Calculated properties

Experiment gives unstrained Si3N4 (γ, spinel, Fd-3m) a band gap of 5.05 eV. We ran DFT (PBEsol) on γ-Si3N4 (#227) (-1.6% uniaxial strain along [110]) and found that its calculated band gap Eg is 3.09 eV.

When Ag2HgSiSe3Te (#8) (-0.75% biaxial strain in the (010) plane) is calculated with HSE12s, the calculated band gap Eg is 0.89 eV.

We ran hybrid DFT (HSE06) on Y5FeAg4 (#123) and found that its calculated band gap Eg is 0.00 eV.

When ZrSn2 (#181) is calculated with hybrid DFT (HSE06), the calculated band gap Eg is 0.00 eV.

When Sc2VAsO8 (#38) (+2.25% biaxial strain in the (001) plane, other dimensions held) is calculated with hybrid DFT (HSE06), the calculated band gap Eg is 4.93 eV.

When Mn4RhPt (#216) is calculated with DFT (r2SCAN) (remark: not the ground state), the calculated band gap Eg is 0.00 eV.

When Au3Cu2 (#166) is calculated with hybrid DFT (HSE06), the calculated band gap Eg is 0.00 eV.

When Sn2H2Cl4 (P21/c) (+2% biaxial strain in the (001) plane, other dimensions held) is calculated with PBE0, the calculated band gap Eg is 5.13 eV.

We ran WC on GaBSi4As2 (#82) (on the lattice of GaBSi4P2) and found that its calculated band gap Eg is 0.00 eV.

When YMnIn (#12) is calculated with DFT (r2SCAN), the calculated band gap Eg is 0.00 eV.

We ran HSE06+D3 on CF2OS (#14) (-1.5% biaxial strain in the (010) plane) and found that its calculated band gap Eg is 4.97 eV.

When Cd4Hg3Se3Te4 (#160) is calculated with hybrid DFT (HSE06), the calculated band gap Eg is 0.39 eV.

We ran LDA (VWN) on Ag2Sn3Pb (Pn-3m) (on the lattice of Cu2Sn3Pb) and found that its calculated band gap Eg is 0.00 eV.

We ran HSEsol on Ca2LaTaO6 (#14) and found that its calculated band gap Eg is 5.32 eV.

When Pb2Sn2SeTe3 (#12) is calculated with SCAN, the calculated band gap Eg is 0.34 eV.

We ran TASK on ZrFe2Pd9 (#123) and found that its calculated band gap Eg is 0.00 eV.

When ZrSHCl (#160) is calculated with PBE0, the calculated band gap Eg is 3.68 eV.

When PtNi2In (I-4m2) is calculated with DFT (r2SCAN), the calculated band gap Eg is 0.00 eV.

We ran MS0 on Ta2Cr3Ru (#166) and found that its calculated band gap Eg is 0.00 eV.

When Hg2Cd4S3Se3 (#156) (+1.6% biaxial strain in the (0001) plane, other dimensions held) is calculated with B3LYP, the calculated band gap Eg is 1.18 eV.

We ran DFT-LDA on Ag2AlFeCl6I2 (#1) (spins alternating (010) planes) and found that its calculated band gap Eg is 0.74 eV.

When MgIn2SiN4 (I-42m) is calculated with TASK, the calculated band gap Eg is 2.32 eV.

We ran GW (G0W0@PBE) on RbTe (#55) (+2.4% uniaxial strain along [100]) and found that its calculated band gap Eg is 2.13 eV.

When CsMg2Zn2As3 (Pmmm) is calculated with B3LYP, the calculated band gap Eg is 1.75 eV.

We ran HSEsol on Pt4MgGa5 (Cm) (+2% uniaxial strain along [001]) and found that its calculated band gap Eg is 0.00 eV.

When Zn3Cd5Se4Te4 (#8) is calculated with DFT (r2SCAN), the calculated band gap Eg is 0.63 eV.

We ran LC-ωPBE on AuRhSe2 (#194) and found that its calculated band gap Eg is 5.06 eV.

We ran DFT (r2SCAN) on CsO2Cl (Cmcm) (-1.5% biaxial strain in the (100) plane) and found that its calculated band gap Eg is 2.81 eV.

When C18H14O2Se2 (P-1) is calculated with DD-r2SCANH (remark: doubtful: the k-mesh, or the interpolation on it, may be too coarse), the calculated band gap Eg is 1.25 eV.

We ran HSE06+D3 on C2H4N2O2 (#14) (at 3 GPa) and found that its calculated band gap Eg is 4.79 eV.

When Rb2Si2Se5 (#15) (-2.4% biaxial strain in the (001) plane) is calculated with DFT (PBEsol), the calculated band gap Eg is 2.39 eV.

When C8H6Se2 (#14) is calculated with GW (G0W0@PBEsol), the calculated band gap Eg is 3.93 eV.